Calculated properties

Measurements on MoMnO4 (monoclinic, C2/m) find a density of 4.05 g/cm³ (298 K). At the r2SCAN meta-GGA level, wolframite-type MoMnO4 shows a ρ of 5.32 g/cm^3, an E_hull (compound itself excluded from the hull) of -58 meV per atom and an E_coh of 5.53 eV atom⁻¹.
According to r2SCAN meta-GGA, MoYO3 in Pnma, #62 has a ΔHf of -2.81 eV atom⁻¹.
As measured, CdS (F-43m) has a refractive index of 2.5 (hawleyite, at 589 nm). As measured, CdS (hexagonal, P63mc) has a size of the birefringence of 0.023 (at 589 nm). According to r2SCAN, on the structure from HSE06, of the electrons alone, at long wavelengths, zincblende CdS has a refractive index from the r2SCAN meta-GGA of 2.345 and a birefringence Δn (r2SCAN) of 0.000.
At the r2SCAN+rVV10 level, Zn5K2As4(100) surface in Cmcm, #63 shows a valence band maximum below the vacuum level of 2.95 eV.
Experiment gives CaO (Fm-3m) a static permittivity of 11.8 (ceramic, at 1 MHz). According to HSE06 hybrid DFT, B3 CaO has a low-frequency dielectric constant of 6.6.
At the r2SCAN's bands fitted to HSE06's (with spin-orbit coupling) level, wurtzite-stannite SnZnCu2S4 shows a SOC-included HSE06 gap of the input bands of 1.22 eV.
According to r2SCAN+rVV10, Sn3HgSbAs(210) surface in P21/m, #11 has a surface energy σ of 0.51 J m-2.
At the Boltzmann equation in r2SCAN level, Ga5CuS8 in P-42m, #111 shows a κL,max/κL,min at 300 K (r2SCAN, BTE) of 1.44, a lattice thermal conductivity along the least conductive direction at 300 K (BTE, r2SCAN) of 7.35 W m-1 K-1, a mode-averaged phonon linewidth normalized by frequency at 300 K with the r2SCAN meta-GGA of 1.0 % and a lattice thermal conductivity (κxx + κyy + κzz)/3 at 300 K (r2SCAN, BTE) of 9.50 W m-1 K-1.
At the r2SCAN's bands fitted to HSE06's (with spin-orbit coupling) level, Sr4ZrN4 in P-1 shows a SOC-included HSE06 gap of the input bands of 1.79 eV.
At the r2SCAN, Reuss's bound at 300 K level, antiperovskite TlY3C shows a r2SCAN Reuss-averaged bulk modulus at 300 K of 80.4 GPa.
At the r2SCAN meta-GGA level, SnCdLi2S4 in I-4, #82 shows a rigidity modulus of 16 GPa and a Young's modulus E of 43 GPa.
At the r2SCAN meta-GGA level, BaNb4O10 in P1 shows a phonon MFP at 50% of cumulative κL at 300 K from the Boltzmann transport equation with r2SCAN of 13.0 nm and a fractional four-phonon contribution to the inverse lifetime of heat-carrying phonons at 300 K from Boltzmann transport theory at the r2SCAN level of 3.8 %.